First-principles data

The Na<sub>Cu</sub>–H<sub>i</sub> pair in cubic red copper oxide [Pn-3m] (defect charge of +1) was studied in DFT (r2SCAN) (remark: such values missed their lab check, which had only other elements), where its initial-state ΔE<sub>B</sub>(Cu 2p) w.r.t. perfect crystal (one atom at r = 4.9 Å from defect center, higher-valued of 2 site types at this r) equals 0.73 eV, its initial-state shift in Cu 2p core-electron binding energy (ΔCEBE) from its perfect-crystal value, for a single atom 5.0 Å from the defect center equals 0.54 eV and its initial-state shift in Cu 2p core-electron binding energy (ΔCEBE) from its perfect-crystal value, for a single atom 6.1 Å from the defect center equals 0.75 eV.